DFT results

[r2SCAN+rVV10] InAl2Sb3 in Cc: centroid of the In-projected phonon DOS = 117 1/cm, centroid of the Al-projected phonon DOS = 275 1/cm, centroid of the Sb-projected phonon DOS = 122 1/cm
[DFT (r2SCAN)] Au3O2(CO3)2 in P21/c: centroid of the Au-projected phonon DOS = 137 1/cm, centroid of the C-projected phonon DOS = 978 1/cm, centroid of the O-projected phonon DOS = 509 1/cm